Computed values

When the (01$\bar{1}$2) surface of Ca$_6$La$_6$ScGa$_6$Al$_6$Hf$_6$SbO$_{48}$ [R$\bar{3}$, No. 148] is calculated with r2SCAN, the surface energy σ is 1.5 J/m². When W2Si3As3Se4 [P-6] is calculated with r²SCAN+rVV10, the atomic volume is 23 A^3/atom.